compound; symmetry; method; bulk elastic modulus [GPa]
Ca2Ir2GaSi; P4mm; r2SCAN; 77
Er2CuGe4O12; P-1; r2SCAN; 103
Zr3NiRh2; Cmmm; r2SCAN; 165
tavorite LiFe(SO4)F; P-1; r²SCAN+U; 61
La2InSb; Cmcm; r²SCAN+rVV10; 52
CsGdS2; P63/mmc; r²SCAN+rVV10; 46
Hg5SeS4; P3m1; r²SCAN+rVV10; 59
Ta5Al3B; P63/mcm; r2SCAN; 195